Crystal  Space group  Case  Method  Remark  Result
Mo2PtAu  Cmmm  on the lattice of Nb2PtAu  HSE06  -  electronic density of states near the Fermi level (within about 0.2 eV) 0.773 states/eV per atom; mean magnitude of the group velocity on the Fermi surface 3.984 10⁵ m/s
YRhSe  F-43m  -  GGA-PBEsol  -  compression modulus 111 GPa
Sr2ZnAsBi  P2_1/m  on the lattice of Sr2ZnPBi  HSE06  -  calculated minimum direct band gap 0.729 eV
ordered Hg0.8Zn0.2S  I-4m2  -  optPBE-vdW  without LO-TO splitting  highest Γ-point phonon frequency 262 cm-1
ordered Ge0.125Si0.875  Pmm2  +1% uniaxial strain along [001]  HSE06  -  calculated minimum direct band gap 1.330 eV
HfGe  Pnma  -  SCAN+rVV10  -  atomic volume 17.6 Å^3/atom
Co2CrSe4  P-42m  -  rVV10  -  atomic volume 21.7 Å^3/atom
ZrIn2Al  I-4m2  -  HSE06  -  calculated energy gap 0.00 eV
half-Heusler LiZnAs  F-43m  -  GGA-PBEsol  without LO-TO splitting  highest Γ-point phonon frequency 330 cm-1
Ba4Au2CuAgAs4  Imm2  -  HSE06  -  calculated energy gap 0.00 eV
Hg3Zn4S7  I-4m2  -  GGA-PBEsol  -  elastic stiffness coefficient c13 61.22 GPa; elastic stiffness coefficient c33 92.60 GPa; elastic stiffness coefficient c44 34.30 GPa; ν_VRH 0.344; longitudinal wave speed cL in a polycrystal 4.156 km s⁻¹; S-wave velocity of the polycrystalline material 2.027 km s⁻¹
LiCdPTe4  I-4  -  MGGAC  -  calculated energy gap 1.39 eV